Simulation summary

Q: What does r2SCAN give for interstitial Ag (Agᵢ) diffusion in cubic diamond (carbon) (path: the lowest for long-range travel, charge +1) (remark: a rival form or path lies close; this method missed its lab check)?
A: The Em(ΔV/V0 = -1.5%, hydrostatic strain) is 4.257 eV, the Em(ΔV/V0 = +1.5%, hydrostatic strain) is 4.251 eV, the minimum hopping barrier among orientations at ε_biaxial = -2% in the (001) plane is 4.498 eV, the minimum hopping barrier among orientations at ε_biaxial = +2% in the (001) plane is 4.766 eV, the lowest migration barrier over all orientations with uniaxial stress along [110] giving -1% strain is 4.067 eV and the lowest migration barrier over all orientations with uniaxial stress along [110] giving +1% strain is 4.240 eV.

Task: estimate the PBEsol result for migration of the Ni_Ru–V_Ru pair in hcp ruthenium metal (path: the lowest for long-range travel) (remark: a rival form or path lies close; this method missed its lab check).
Answer: Em(ΔV/V0 = -1.5%, hydrostatic strain) 2.171 eV, Em(ΔV/V0 = +1.5%, hydrostatic strain) 2.062 eV, Em at -2% biaxial (001) in-plane strain 2.156 eV, Em at +2% biaxial (001) in-plane strain 1.994 eV, lowest migration barrier over all orientations with uniaxial stress along [100] giving -1% strain 2.094 eV and lowest migration barrier over all orientations with uniaxial stress along [100] giving +1% strain 2.092 eV

Q: What does r2SCAN give for interstitial Zr (Zrᵢ) diffusion in low quartz (silicon dioxide) (path: the lowest for long-range travel along one line, charge +2) (remark: a rival form or path lies close; the supercell may bias an open shell's anisotropy; not checked against measurements)?
A: The Em(ΔV/V0 = -1.5%, hydrostatic strain) is 0.448 eV, the Em(ΔV/V0 = +1.5%, hydrostatic strain) is 0.393 eV, the Em at +2% biaxial (001) in-plane strain is 0.333 eV, the lowest migration barrier over all orientations with uniaxial stress along [100] giving -1% strain is 0.475 eV and the lowest migration barrier over all orientations with uniaxial stress along [100] giving +1% strain is 0.399 eV.

Q: What does r2SCAN give for interstitial Sn (Snᵢ) diffusion in sinoite (disilicon dinitride oxide) (path: the lowest for long-range travel along one line, charge 0) (remark: a rival form or path lies close; not checked against measurements)?
A: The Em(ΔV/V0 = -1.5%, hydrostatic strain) is 1.154 eV, the Em(ΔV/V0 = +1.5%, hydrostatic strain) is 0.893 eV, the Em at -2% biaxial (001) in-plane strain is 1.344 eV, the Em at +2% biaxial (001) in-plane strain is 0.796 eV, the diffusion barrier under uniaxial [100] loading, strain -1% is 0.967 eV and the diffusion barrier under uniaxial [100] loading, strain +1% is 1.059 eV.

Q: What does r2SCAN give for interstitial Ca (Caᵢ) diffusion in monoclinic gallia (path: the lowest for long-range travel along one line, charge +2) (remark: a rival form or path lies close; not checked against measurements)?
A: The Em(ΔV/V0 = -1.5%, hydrostatic strain) is 0.972 eV, the Em(ΔV/V0 = +1.5%, hydrostatic strain) is 0.827 eV, the Em at +2% biaxial (001) in-plane strain is 0.550 eV, the diffusion barrier under uniaxial [100] loading, strain -1% is 1.013 eV and the diffusion barrier under uniaxial [100] loading, strain +1% is 0.785 eV.

Task: estimate the r2SCAN result for interstitial Co (Coᵢ) diffusion in 4H-carborundum (P6₃mc) (path: the lowest for long-range travel within one plane, charge 0) (remark: the supercell may bias an open shell's anisotropy; a doubtful electronic state; not checked against measurements).
Answer: Em(ΔV/V0 = -1.5%, hydrostatic strain) 1.986 eV, Em(ΔV/V0 = +1.5%, hydrostatic strain) 1.730 eV, Em at +2% biaxial (001) in-plane strain 1.464 eV, lowest migration barrier over all orientations with uniaxial stress along [100] giving -1% strain 1.833 eV and lowest migration barrier over all orientations with uniaxial stress along [100] giving +1% strain 1.726 eV

Task: estimate the r2SCAN result for migration of the F_N–V_N pair in wurtzite gallium(III) nitride (P6₃mc) (path: the lowest for long-range travel within one plane, charge +3) (remark: the pair may not be bound; a rival form or path lies close; not checked against measurements).
Answer: Em(ΔV/V0 = -1.5%, hydrostatic strain) 3.438 eV, Em(ΔV/V0 = +1.5%, hydrostatic strain) 3.266 eV, Em at -2% biaxial (001) in-plane strain 3.512 eV, Em at +2% biaxial (001) in-plane strain 3.131 eV, lowest migration barrier over all orientations with uniaxial stress along [100] giving -1% strain 3.380 eV and lowest migration barrier over all orientations with uniaxial stress along [100] giving +1% strain 3.313 eV

Q: What does r2SCAN give for interstitial Ga (Gaᵢ) diffusion in α-germanium (path: the lowest for long-range travel, charge +1) (remark: this method missed its lab check)?
A: The Em(ΔV/V0 = -1.5%, hydrostatic strain) is 1.150 eV, the Em(ΔV/V0 = +1.5%, hydrostatic strain) is 1.086 eV, the minimum hopping barrier among orientations at ε_biaxial = -2% in the (001) plane is 1.158 eV, the minimum hopping barrier among orientations at ε_biaxial = +2% in the (001) plane is 1.048 eV, the lowest migration barrier over all orientations with uniaxial stress along [110] giving -1% strain is 1.092 eV and the lowest migration barrier over all orientations with uniaxial stress along [110] giving +1% strain is 1.063 eV.

Task: estimate the r2SCAN result for interstitial K (Kᵢ) diffusion in sapphire (aluminium oxide) (path: the lowest for long-range travel within one plane, charge +1) (remark: a rival form or path lies close; not checked against measurements).
Answer: Em(ΔV/V0 = -1.5%, hydrostatic strain) 2.744 eV, Em(ΔV/V0 = +1.5%, hydrostatic strain) 2.803 eV, Em at -2% biaxial (001) in-plane strain 2.327 eV, lowest migration barrier over all orientations with uniaxial stress along [100] giving -1% strain 2.680 eV and lowest migration barrier over all orientations with uniaxial stress along [100] giving +1% strain 2.795 eV

Q: What does r2SCAN give for interstitial Ga (Gaᵢ) diffusion in hexagonal lanthanum(III) oxide (P3̄m1) (path: the lowest for long-range travel within one plane, charge +1) (remark: a rival form or path lies close; not checked against measurements)?
A: The Em(ΔV/V0 = -1.5%, hydrostatic strain) is 1.845 eV, the lowest migration barrier over all orientations with uniaxial stress along [100] giving -1% strain is 1.613 eV and the lowest migration barrier over all orientations with uniaxial stress along [100] giving +1% strain is 1.620 eV.

Q: What does r2SCAN give for interstitial Zr (Zrᵢ) diffusion in boron nitride (F4̄3m) (path: the lowest for long-range travel, charge +2) (remark: not checked against measurements)?
A: The Em(ΔV/V0 = -1.5%, hydrostatic strain) is 3.670 eV, the Em(ΔV/V0 = +1.5%, hydrostatic strain) is 3.782 eV, the minimum hopping barrier among orientations at ε_biaxial = -2% in the (001) plane is 4.030 eV, the minimum hopping barrier among orientations at ε_biaxial = +2% in the (001) plane is 3.936 eV, the lowest migration barrier over all orientations with uniaxial stress along [110] giving -1% strain is 3.852 eV and the lowest migration barrier over all orientations with uniaxial stress along [110] giving +1% strain is 3.710 eV.

Q: What does r2SCAN give for F migration by the interstitial mechanism in wurtzite ZnO (P63mc) (path: the lowest for long-range travel within one plane, charge -1) (remark: a rival form or path lies close; not checked against measurements)?
A: The Em(ΔV/V0 = -1.5%, hydrostatic strain) is 0.713 eV, the Em(ΔV/V0 = +1.5%, hydrostatic strain) is 0.674 eV, the Em at -2% biaxial (001) in-plane strain is 0.738 eV, the Em at +2% biaxial (001) in-plane strain is 0.623 eV, the lowest migration barrier over all orientations with uniaxial stress along [100] giving -1% strain is 0.671 eV and the lowest migration barrier over all orientations with uniaxial stress along [100] giving +1% strain is 0.657 eV.

Task: estimate the PBEsol result for interstitial O (Oᵢ) diffusion in C54 titanium disilicide (path: the lowest for long-range travel along one line) (remark: a rival form or path lies close; not checked against measurements).
Answer: Em(ΔV/V0 = -1.5%, hydrostatic strain) 0.435 eV, Em(ΔV/V0 = +1.5%, hydrostatic strain) 0.377 eV, Em at -2% biaxial (001) in-plane strain 0.686 eV, Em at +2% biaxial (001) in-plane strain 0.172 eV, diffusion barrier under uniaxial [100] loading, strain -1% 0.414 eV and diffusion barrier under uniaxial [100] loading, strain +1% 0.396 eV

Task: estimate the PBEsol result for migration of the Pd_Mo–V_Mo pair in bcc molybdenum (path: the lowest for long-range travel) (remark: this method missed its lab check).
Answer: Em(ΔV/V0 = -1.5%, hydrostatic strain) 1.294 eV, Em(ΔV/V0 = +1.5%, hydrostatic strain) 1.285 eV, minimum hopping barrier among orientations at ε_biaxial = -2% in the (110) plane 1.170 eV, minimum hopping barrier among orientations at ε_biaxial = +2% in the (110) plane 1.156 eV, lowest migration barrier over all orientations with uniaxial stress along [100] giving -1% strain 1.284 eV and lowest migration barrier over all orientations with uniaxial stress along [100] giving +1% strain 1.282 eV

Q: What does r2SCAN give for interstitial F (Fᵢ) diffusion in ordered Hf₀.₅Zr₀.₅O₂ (Pc) (an ordered alloy, path: the lowest for long-range travel along one line, charge -1) (remark: a rival form or path lies close; not checked against measurements)?
A: The Em(ΔV/V0 = -1.5%, hydrostatic strain) is 0.842 eV, the Em(ΔV/V0 = +1.5%, hydrostatic strain) is 0.847 eV, the Em at -2% biaxial (001) in-plane strain is 0.673 eV, the Em at +2% biaxial (001) in-plane strain is 1.019 eV, the diffusion barrier under uniaxial [100] loading, strain -1% is 0.836 eV and the diffusion barrier under uniaxial [100] loading, strain +1% is 0.863 eV.

Task: estimate the PBEsol result for migration of the Zr_Rh–V_Rh pair in metallic rhodium (Fm3̄m) (path: the lowest for long-range travel) (remark: this method missed its lab check).
Answer: Em(ΔV/V0 = -1.5%, hydrostatic strain) 2.132 eV, Em(ΔV/V0 = +1.5%, hydrostatic strain) 1.972 eV, minimum hopping barrier among orientations at ε_biaxial = -2% in the (111) plane 2.143 eV, minimum hopping barrier among orientations at ε_biaxial = +2% in the (111) plane 1.863 eV, lowest migration barrier over all orientations with uniaxial stress along [100] giving -1% strain 1.992 eV and lowest migration barrier over all orientations with uniaxial stress along [100] giving +1% strain 1.935 eV

Task: estimate the PBEsol result for migration of the Zr_Pt–V_Pt pair in face-centered cubic platinum (path: the lowest for long-range travel) (remark: a rival form or path lies close; this method missed its lab check).
Answer: Em(ΔV/V0 = -1.5%, hydrostatic strain) 1.547 eV, Em(ΔV/V0 = +1.5%, hydrostatic strain) 1.433 eV, minimum hopping barrier among orientations at ε_biaxial = -2% in the (111) plane 1.429 eV, minimum hopping barrier among orientations at ε_biaxial = +2% in the (111) plane 1.284 eV, lowest migration barrier over all orientations with uniaxial stress along [100] giving -1% strain 1.449 eV and lowest migration barrier over all orientations with uniaxial stress along [100] giving +1% strain 1.389 eV

Q: What does r2SCAN give for interstitial Mn (Mnᵢ) diffusion in wurtzite aluminium nitride (path: the lowest for long-range travel within one plane, charge +2) (remark: a rival form or path lies close; the supercell may bias an open shell's anisotropy; not checked against measurements)?
A: The Em(ΔV/V0 = -1.5%, hydrostatic strain) is 1.304 eV, the Em(ΔV/V0 = +1.5%, hydrostatic strain) is 1.213 eV, the Em at -2% biaxial (001) in-plane strain is 1.078 eV, the Em at +2% biaxial (001) in-plane strain is 1.404 eV, the lowest migration barrier over all orientations with uniaxial stress along [100] giving -1% strain is 1.242 eV and the lowest migration barrier over all orientations with uniaxial stress along [100] giving +1% strain is 1.294 eV.

Task: estimate the r2SCAN result for He migration by the interstitial mechanism in monoclinic ZrO2 (P21/c) (path: the lowest for long-range travel within one plane, charge 0) (remark: not checked against measurements).
Answer: Em(ΔV/V0 = -1.5%, hydrostatic strain) 1.682 eV, Em(ΔV/V0 = +1.5%, hydrostatic strain) 1.524 eV, Em at -2% biaxial (001) in-plane strain 1.730 eV, Em at +2% biaxial (001) in-plane strain 1.411 eV, diffusion barrier under uniaxial [100] loading, strain -1% 1.659 eV and diffusion barrier under uniaxial [100] loading, strain +1% 1.565 eV

Task: estimate the RPBE result for vacancy-mediated Fe self-diffusion in bcc elemental iron (path: a nearest-neighbour hop) (remark: this method missed its lab check).
Answer: Em(ΔV/V0 = -1.5%, hydrostatic strain) 0.669 eV, Em(ΔV/V0 = +1.5%, hydrostatic strain) 0.627 eV, minimum hopping barrier among orientations at ε_biaxial = -2% in the (110) plane 0.598 eV, minimum hopping barrier among orientations at ε_biaxial = +2% in the (110) plane 0.532 eV, lowest migration barrier over all orientations with uniaxial stress along [100] giving -1% strain 0.654 eV and lowest migration barrier over all orientations with uniaxial stress along [100] giving +1% strain 0.645 eV

Task: estimate the r2SCAN result for Sb migration by the vacancy mechanism in diamond cubic Si (Fd-3m) (path: the lowest for long-range travel, on Si's site, paired with a vacancy of Si, charge +1) (remark: a rival form or path lies close; a doubtful electronic state; this method missed its lab check).
Answer: Em(ΔV/V0 = -1.5%, hydrostatic strain) 1.003 eV and lowest migration barrier over all orientations with uniaxial stress along [110] giving +1% strain 0.997 eV

Q: What does r2SCAN give for H migration by the interstitial mechanism in beta-Si3N4 (P63/m) (path: the lowest for long-range travel along one line, charge +1) (remark: not checked against measurements)?
A: The Em(ΔV/V0 = -1.5%, hydrostatic strain) is 1.210 eV, the Em(ΔV/V0 = +1.5%, hydrostatic strain) is 1.253 eV, the Em at -2% biaxial (001) in-plane strain is 1.229 eV, the Em at +2% biaxial (001) in-plane strain is 1.270 eV, the lowest migration barrier over all orientations with uniaxial stress along [100] giving -1% strain is 1.197 eV and the lowest migration barrier over all orientations with uniaxial stress along [100] giving +1% strain is 1.201 eV.

Q: What does r2SCAN give for interstitial Mn (Mnᵢ) diffusion in anatase titania (path: the lowest for long-range travel, charge +3) (remark: the supercell may bias an open shell's anisotropy; not checked against measurements)?
A: The Em(ΔV/V0 = -1.5%, hydrostatic strain) is 0.985 eV, the Em(ΔV/V0 = +1.5%, hydrostatic strain) is 0.931 eV, the Em at -2% biaxial (001) in-plane strain is 0.852 eV, the Em at +2% biaxial (001) in-plane strain is 1.059 eV, the lowest migration barrier over all orientations with uniaxial stress along [100] giving -1% strain is 0.869 eV and the lowest migration barrier over all orientations with uniaxial stress along [100] giving +1% strain is 0.916 eV.

Q: What does r2SCAN give for interstitial He (Heᵢ) diffusion in zinc-blende Si₀.₅Ge₀.₅ (F4̄3m) (an ordered alloy, path: the lowest for long-range travel, charge 0) (remark: a rival form or path lies close; not checked against measurements)?
A: The Em(ΔV/V0 = -1.5%, hydrostatic strain) is 0.736 eV, the Em(ΔV/V0 = +1.5%, hydrostatic strain) is 0.697 eV, the minimum hopping barrier among orientations at ε_biaxial = -2% in the (001) plane is 0.746 eV, the minimum hopping barrier among orientations at ε_biaxial = +2% in the (001) plane is 0.679 eV, the lowest migration barrier over all orientations with uniaxial stress along [110] giving -1% strain is 0.703 eV and the lowest migration barrier over all orientations with uniaxial stress along [110] giving +1% strain is 0.688 eV.

Q: What does r2SCAN give for interstitial N (Nᵢ) diffusion in zinc-blende gallium(III) arsenide (F4̄3m) (path: the lowest for long-range travel, charge 0) (remark: this method missed its lab check)?
A: The Em(ΔV/V0 = -1.5%, hydrostatic strain) is 1.212 eV, the Em(ΔV/V0 = +1.5%, hydrostatic strain) is 1.191 eV, the minimum hopping barrier among orientations at ε_biaxial = -2% in the (001) plane is 1.304 eV, the minimum hopping barrier among orientations at ε_biaxial = +2% in the (001) plane is 1.219 eV, the lowest migration barrier over all orientations with uniaxial stress along [110] giving -1% strain is 1.269 eV and the lowest migration barrier over all orientations with uniaxial stress along [110] giving +1% strain is 1.201 eV.

Q: What does r2SCAN give for interstitial N (Nᵢ) diffusion in rutile germanium oxide (P4₂/mnm) (path: the lowest for long-range travel, charge -1) (remark: a rival form or path lies close; not checked against measurements)?
A: The Em(ΔV/V0 = -1.5%, hydrostatic strain) is 1.991 eV, the Em(ΔV/V0 = +1.5%, hydrostatic strain) is 2.128 eV, the Em at -2% biaxial (001) in-plane strain is 1.629 eV, the Em at +2% biaxial (001) in-plane strain is 2.416 eV, the lowest migration barrier over all orientations with uniaxial stress along [100] giving -1% strain is 2.040 eV and the lowest migration barrier over all orientations with uniaxial stress along [100] giving +1% strain is 2.143 eV.

Task: estimate the r2SCAN result for interstitial Cr (Crᵢ) diffusion in m-hafnium dioxide (path: the lowest for long-range travel along one line, charge +3) (remark: a rival form or path lies close; the supercell may bias an open shell's anisotropy; not checked against measurements).
Answer: Em(ΔV/V0 = -1.5%, hydrostatic strain) 2.750 eV, Em(ΔV/V0 = +1.5%, hydrostatic strain) 2.444 eV, Em at -2% biaxial (001) in-plane strain 2.940 eV, Em at +2% biaxial (001) in-plane strain 2.222 eV, diffusion barrier under uniaxial [100] loading, strain -1% 2.639 eV and diffusion barrier under uniaxial [100] loading, strain +1% 2.551 eV